DFT results

S₂SeTeW₂ (Cm, monoclinic), uniaxially strained by +1% along [001], zero transverse strain by r2SCAN -> calculated min. direct gap 0.649 eV